Computed values

Sc4Se3S [Cmmm], (010) surface, ending in Sc2SeS over Sc
functional: r2SCAN
work function: 2.8 eV

Sc2AsSe [P63/mmc], (0001)-oriented surface, top layer a half layer of Se, then Sc
functional: r2SCAN
work function: 4.5 eV

Th2Au [I4/mcm], (110)-oriented surface, top layer a half layer of Th, then 2 Th
functional: r2SCAN
work function: 3.1 eV

CaBe2Ge2-type SrPd2Sb2, (100)-oriented surface, top layer SrPd2Sb2, then SrPd2Sb2
functional: r2SCAN
work function: 4.1 eV

La6Co13Sn [I4/mcm], (103)-oriented surface, top layer La, then Co, 2 Co, La, LaCo, Sn, LaCo, La and 3 Co
functional: r2SCAN
work function: 2.9 eV

DyB2C2 [P4/mbm], (001) surface, ending in Dy over B2C2
functional: r2SCAN
work function: 3.7 eV

ErNi4B [P6/mmm], (10-11)-oriented surface, top layer a half layer of Er, then Ni
functional: r2SCAN
work function: 3.9 eV

In5Bi [R32], (0001)-oriented surface, top layer 3 In, then In
functional: r2SCAN
work function: 3.8 eV